DFT results

| compound | symmetry | case | method | DOS near EF (about ±0.2 eV) [states/eV per atom] |
|---|---|---|---|---|
| SrSb2 | #11 | (110)-oriented surface, film thickness 9.5 Å | r²SCAN+SOC | 0.438 |
| CuRu2NbTa2 | #99 | (110)-oriented surface, film thickness 8.5 Å | r²SCAN | 0.619 |
| Ag2Pt7 | #162 | (0001)-oriented surface, film thickness 20.7 Å | HSEsol | 0.731 |
| Sc2Se | #62 | (100)-oriented surface, film thickness 14.4 Å | GGA-PBEsol | 1.047 |
| Bi4Rh | #125 | - | rev-vdW-DF2 | 0.562 |
| Mg5Bi | - | (10-10) film, about 8 Å thick ({11-20} on the underlying hexagonal axes) | HSEsol | 0.353 |
| SrPt2SnAs | P21/m | - | OFR2 | 0.463 |
| Al5Ag4 | #139 | - | LDA | 0.348 |